Computed values

MACE-MPA-0 (machine-learned potential) predicts that HfZrTiSiO8 (space group Imm2, orthorhombic) has an elastic Debye temperature of 596.6 K.
DFT (PBEsol) predicts that the (0001) β-tin nitride surface (space group P63/m, hexagonal) (slab thickness = 5.2 Å) (remark: doubtful: the cell's symmetry or starting geometry may have kept it from a lower structure) has a mean distance to the nearest neighbour of 2.011 Å, a distance between the film's outermost nuclei of 4.790 Å and a shortest distance between two atoms of 1.941 Å.
optB88-vdW gives an isolated sheet of ordered W0.5Mo0.5Te2 a density of states within about 0.4 eV of the Fermi level of 0.241 states/eV per atom.
DFT (PBEsol) gives W2MoSi6 (space group C2/m, monoclinic) a lattice constant a of 8.451 Å, a lattice constant b of 3.198 Å, a lattice constant c of 9.606 Å, a density of 8.737 g/cm³, a mean distance to the nearest neighbour of 2.592 Å and a β of the conventional cell of 112.3 °.
r2SCAN+rVV10 predicts that the (010) orthorhombic palladium disulfide surface (slab thickness = 11.2 Å) has a surface energy of 0.89 J/m².
vdW-DF predicts that ordered In0.375Ga0.25Al0.375P (space group Cm, monoclinic) has a volume of 23.9 Å³ per atom.
HSE06@PBE gives the (100) SiHfO4 surface (space group P4/nbm, tetragonal) (slab thickness = 10.1 Å) an electron affinity of 2.86 eV.
WC predicts that S-site As in a sheet of tantalum disulfide (TaS2) (biaxially strained in plane by +1%, doped at 1 in 24) has a work function of 6.07 eV.
HSE06@PBE gives the (110) chalcopyrite lithium indium telluride surface (slab thickness = 9.2 Å) an ionization potential of 6.08 eV.
PET-MAD-S 1.6 (machine-learned potential) predicts that the (110) face-centered cubic ruthenium surface (slab thickness = 8.0 Å) has a surface energy of 2.96 J/m².
SCAN predicts that the (10-10) surface of Fe2P-type Pt2Ge (space group P-62m) (11.7 Å film) has a calculated band gap of 0.00 eV.
DFT (PBE) gives the (010) Ge2N2O surface (space group Cc, monoclinic) (slab thickness = 10.8 Å) (remark: doubtful: it includes the strain energy of another functional's geometry) a surface energy of 1.40 J/m².